Computed values

ωB97X-D3(BJ) run on reactant complex of the gas-phase ligand exchange Rh(CH2CHCH2)3 + Al(N(CH3)2)3 → Rh(CH2CHCH2)2(N(CH3)2) + Al(CH2CHCH2)(N(CH3)2)2, multiplicity: singlet finished: length of the Rh–C bond that is cleaved in the reaction = 2.13 angstrom, Mayer bond order of the Rh–C bond broken in the reaction = 1.77, length of the Al–N bond that is cleaved in the reaction = 1.78 angstrom, Mayer bond order of the Al–N bond broken in the reaction = 1.11, Rh–N distance (bond formed in the reaction) = 4.65 angstrom, Rh-N MBO (bond formed on reaction) = 0.00
ωB97X-D3(BJ) run on saddle point for the gas-phase Rh(CH₂CHCH₂)₃ + HBr → Rh(CH₂CHCH₂)₂Br + CH₃CHCH₂ protonolysis reaction, singlet pathway finished: r(Rh–C) for the bond being broken = 2.13 angstrom, MBO(Rh–C) for the breaking bond = 1.52, r(H–Br) for the bond being broken = 1.76 angstrom, MBO(H–Br) for the breaking bond = 0.52, distance between the Rh and Br atoms of the bond being made = 3.81 angstrom, MBO of the forming Rh–Br bond = 0.07
ωB97X-D3(BJ) run on reactant complex of the gas-phase protolysis Rh(MeCp)(chd) + HCOOH → Rh(HCOO)(chd) + MeCpH, singlet; MeCpH: 1-methylcyclopentadiene, chd: 1,3-cyclohexadiene finished: length of the Rh–C bond that is cleaved in the reaction = 2.20 angstrom, Mayer bond order of the Rh–C bond broken in the reaction = 1.88, length of the H–O bond that is cleaved in the reaction = 0.99 angstrom, Mayer bond order of the H–O bond broken in the reaction = 0.90, Rh–O distance (bond formed in the reaction) = 3.50 angstrom, Rh-O MBO (bond formed on reaction) = 0.00